With PET-MAD-S 1.6+D3(BJ) (machine-learned potential), we obtain for Fr₃HBr₂ in P3̄m1, no. 164 an energy of formation of -1.4 eV/atom. With MACE-MPA-0 (machine-learned potential), we obtain for Fe₆ZnGe in P4/mmm, no. 123 an energy of formation of 0.0 eV/atom. With DFT-r2SCAN, we obtain for Ti₂CoAl₅ in C2/m, no. 12 an energy of formation of -0.2 eV/atom. With DFT-r2SCAN, we obtain for C9H7N3 in P-1 (remark: doubtful: it includes the strain energy of another functional's geometry) an energy of formation of 0.1 eV/atom. Calculations on TiCo₂ in Cmmm, no. 65 with DFT-r2SCAN (remark: doubtful: it includes the strain energy of another functional's geometry) yield an energy of formation of -0.2 eV/atom. With DFT (LDA), we obtain for PtTa2O6 in P42/mnm (remark: doubtful: it includes the strain energy of another functional's geometry) an energy of formation of -2.5 eV/atom. Calculations on Ni₂Cu₄Al in R3m, no. 160 with PET-OMat-S (machine-learned potential) yield an energy of formation of 0.0 eV/atom. With SevenNet-0 (machine-learned potential), we obtain for CuS₂F in C222₁, no. 20 an energy of formation of -0.6 eV/atom. Calculations on VTe5 in Cmcm with DFT-HSE06 (remark: doubtful: it includes the strain energy of another functional's geometry) yield an energy of formation of -0.3 eV/atom. With BEEF-vdW, we obtain for LaPdSn₂ in Cmcm, no. 63 (remark: doubtful: it includes the strain energy of another functional's geometry) an energy of formation of -0.7 eV/atom. Calculations on Ti3TaNb2GeSi2 in Amm2 with DFT-r2SCAN yield an energy of formation of -0.7 eV/atom. Calculations on Ba₂LaNbO₆ in C2/m, no. 12 with DFT-HSE06 (remark: doubtful: it includes the strain energy of another functional's geometry) yield an energy of formation of -3.2 eV/atom.